{"compound": "tetragonal lead titanate", "system": "neutral Pb vacancy, under +2% of biaxial strain in the (001) plane, 40-atom cell, from the pure elements", "method": "PBEsol", "formation energy [eV]": 4.52}
{"compound": "rhombohedral gallium phosphide", "space_group": "#166", "system": "neutral Ga vacancy, 28-atom cell", "method": "LDA", "avg. 1NN radial relaxation around the defect (+ outward, − inward) [angstrom]": -0.039, "maximum host-atom displacement Δr_max [angstrom]": 0.480}
{"compound": "tetragonal lanthanum iridium silicide LaIr2Si2", "space_group": "#139", "system": "(100)-oriented surface, 6.2 Å film", "method": "PBE", "average nearest-neighbour interatomic distance [angstrom]": 2.531, "slab thickness d between the centres of the outermost atoms [angstrom]": 4.440, "shortest interatomic contact [angstrom]": 2.334}
{"compound": "ZrTa4C5", "space_group": "I4/m", "system": "N substituting for C (next to 4 Ta and 2 Zr), 1 in 15", "method": "PBE", "remark": "doubtful: it includes the strain energy of another functional's geometry", "energy of substitution [eV]": -1.19}
{"compound": "monoclinic Ge2Bi2Se2Te3", "space_group": "#8", "method": "SevenNet-0 (machine-learned potential)", "E_form [eV atom⁻¹]": -0.21}
{"compound": "trigonal MoSSe", "space_group": "#164", "system": "two-dimensional (2D) nanosheet, 1 layer", "method": "revPBE", "remark": "doubtful", "CBM depth below vacuum [eV]": 3.42}
{"compound": "WMoSSe3", "space_group": "Cm", "system": "sheet, 1 layer", "method": "r2SCAN+D3(BJ)", "harmonic average of the effective mass of holes over crystal directions [m_0]": 0.509}
{"compound": "tetragonal CuAl intermetallic", "space_group": "#123", "system": "(110)-oriented surface, 8.2 Å film", "method": "EAM (force field)", "surface energy [J/m2]": 1.43}
{"compound": "B3 aluminum antimonide", "system": "neutral Al vacancy, 32-atom cell", "method": "PBE", "remark": "doubtful: the moment doesn't fit the electron count, so bands are partly filled on this k-mesh", "total spin magnetic moment of the cell [μ_B]": 1.849, "maximum site-projected spin moment [μ_B]": 0.114}
{"compound": "rhombohedral vanadium cobalt nickel silicide VCoNiSi3", "space_group": "#160", "system": "neutral Si on the Co site (next to 7 Si and 1 V), 36-atom cell, from the pure elements", "method": "LDA", "remark": "doubtful: it includes the strain energy of another functional's geometry", "formation energy [eV]": 2.27}
{"compound": "trigonal Sb3TeSe2", "space_group": "#164", "system": "substitutional P on the Te site, 1 in 8", "method": "PBE+D3(BJ)", "a [angstrom]": 4.141, "unit-cell parameter c [angstrom]": 22.42, "average nearest-neighbor distance at the 6-coordinate dopant site [angstrom]": 2.946, "ΔV/V (per-atom volumes) [%]": -1.253}
{"compound": "orthorhombic CaIrS2O", "space_group": "#63", "method": "PBEsol", "remark": "doubtful: it includes the strain energy of another functional's geometry", "E_form [eV atom⁻¹]": -1.16}
{"compound": "SnF4", "space_group": "I4/mmm", "system": "sheet, 2 layers", "method": "PBE+D3(BJ)", "calculated lowest direct bandgap [eV]": 3.633}
{"compound": "rhombohedral TiTaCN", "space_group": "#160", "system": "substitutional vanadium on the Ti site, 1 in 13", "method": "PBEsol", "N(E) within ~0.4 eV of EF [states/eV per atom]": 0.330}
{"compound": "orthorhombic titanium tungsten oxide TiWO5", "space_group": "#31", "system": "(100)-oriented surface, 7.6 Å film", "method": "HSE03", "calculated lowest direct bandgap [eV]": 3.582}
{"compound": "AlBAs2", "space_group": "C2/m", "system": "(110) surface, 3.5 Å film", "method": "LDA", "CBM depth below vacuum [eV]": 4.84}